Simulation summary

Compound; Symmetry; Case; Method; Remark; Result
triclinic TiZnO3; #2; (110) surface plane, thickness t = 11.7 Å; TM; -; E_vac − E_VBM 6.09 eV
monoclinic Ga2Pt4Ca3; #12; (010) surface plane, thickness t = 6.4 Å; PBEsol; -; surface energy per unit area 1.19 J m⁻²
Co2PdNi; I-4m2; -; r2SCAN; -; atomic volume 11.9 A^3/atom
Ga3SeS2; -; Pb replacing Ga (PbGa) (site 4 of 6) in a sheet, site fraction 1/18; r2SCAN; doubtful; workfunction 4.67 eV
monoclinic Zr2HfS2Te3Se; #8; -; r²SCAN+D3(BJ); -; "theoretical density 5.896 g/cc; mean nearest-neighbor separation 2.676 Å; a 14.48 Å; unit-cell parameter b 3.813 Å; c 9.557 Å; conventional-cell β 108.7 deg"
Ir2NiO6; P42/mnm; (101) surface, 8.0 Å film; PBEsol; -; workfunction 6.13 eV
monoclinic InAgSeTe; #9; (010) surface plane, thickness t = 4.4 Å; WC; -; electron affinity 3.78 eV
orthorhombic WRuO5; #38; neutral Ru monovacancy (VRu), 28 atoms per supercell; PBEsol+DMFT; -; "largest long-lived d-shell local moment in the paramagnetic state 0.563 μB; largest equal-time local magnetic moment of any d shell 1.670 μB"
Sc8C3Se4O; R-3m; neutral Sc vacancy (next to 2 C and 1 O), 32-atom cell; r²SCAN+SOC; -; density of states N(E) averaged over approximately E_F ± 0.4 eV 0.134 states/eV per atom
ScNi4Zn; F-43m; -; r2SCAN; -; density of states N(E) averaged over approximately E_F ± 0.4 eV 0.700 states/eV per atom
triclinic Ag3Ni4Ru; #1; -; PBEsol; -; net magnetic moment μ 0.29 μB per atom
orthorhombic BiSr2RbO5; #71; (100) surface plane, thickness t = 8.5 Å; r²SCAN+D3(BJ); -; calculated E_g (direct) 1.568 eV
trigonal LaCaNaF6; #143; neutral F monovacancy (VF) (next to 2 Ca, 8 F, 1 La and 1 Na), 27-atom host supercell, chemical potentials taken from the elemental phases; PBEsol; -; energy of formation 6.45 eV
ScZn2; P6/mmm; neutral Zn vacancy, 36-atom cell, Sc-rich; MACE-MPA-0 (machine-learned potential); -; energy of formation 1.05 eV
monoclinic Ni2Co3O8; #12; (100) surface plane, thickness t = 4.4 Å; r2SCAN; -; surface energy per unit area 0.94 J m⁻²
beta-NaFeO2-type CdGeN2; -; -; HSEsol+SOC; -; calculated E_g (direct) 2.243 eV